Simulation summary

formula, space group, system, theory, remark, result
uncovered (111) face of iridium, -, "C atom (bonded to H and 2 C, and to Ir of the surface; one of 5 alike) of intact adsorbed aniline, coverage = 0.98/nm2", PBEsol ΔSCF on r2SCAN+rVV10 geometries, not checked against measurements, "C 1s XPS chemical shift, vacuum-referenced by adding the adsorbate-free surface's work function, with respect to C bound to H and 2 C in gas-phase aniline (1.39 and 1.39 Å from its heavy neighbours) 0.01 eV"
zinc-blende GaAs, F-43m, Ni on Ga's site, HSE06, -, "r_min(Ni–As), charge state q = 0 2.35 Å; off-center displacement of Ni (charge state 0) 0.10 Å; r_min(Ni–As), charge state q = -1 2.37 Å; off-center displacement of Ni (charge state -1) 0.10 Å; r_min(Ni–As), charge state q = -2 2.33 Å; off-center displacement of Ni (charge state -2) 0.03 Å"